Formula  System  Method  Remark  Result
gas-phase activation of GeH₄ by Ru(tmm)(CO)₂ leading to the oxidative addition product RuH(GeH₃)(tmm)(CO)₂  tmm: trimethylenemethane  PW6B95-D3(BJ)//ωB97X-D3(BJ)  the same calculation in ωB97M-V missed its lab check on transition metals' reaction enthalpies; a species has a lower, rearranged form; the bond is only partly broken in the product  enthalpy of reaction at 298 K -98.3 kJ/mol
amorphous SiO2 between Ru(0001) electrodes with 1.1 more O per nm²  added Al atom (bonded to 1 O at 1.88 Å and 8 Ru at 2.68 to 2.86 Å; in the electrode's outer plane) at Al on Ru's site (in the electrode's outer plane) in a stack  LAK ΔSCF on r2SCAN geometries  atoms' shifts narrowly missed their lab check; one small model of the interface; the oxide's binding energies are probably too high  Al 2p CEBE (zero at E_F, scale calibrated to one measured line) 72.98 eV